DFT results

Within rev-vdW-DF2, the bond-breaking step that turns adsorbed SiFI into adsorbed SiI plus fluorine adatom on Co/Si-terminated CoSi2(110) is found to have a F-Si distance in the transition state (breaking bond) of 1.94 Å, a magnitude of the transition state's imaginary frequency (rigid slab) of 141 cm-1, a net Bader charge on the adsorbate in the transition state of -0.44 e and a zero-point correction to the forward barrier of -0.03 eV.

Within rev-vdW-DF2, the reaction SiF* + H* → HF* + Si* on Si-terminated ZrSi2(021) (axes c < a < b) is found to have a F-Si distance in the transition state (breaking bond) of 2.00 Å, a F-H distance in the transition state (forming bond) of 1.15 Å, a magnitude of the transition state's imaginary frequency (rigid slab) of 822 cm-1, a net Bader charge on the adsorbate in the transition state of -0.30 e and a zero-point correction to the forward barrier of -0.09 eV.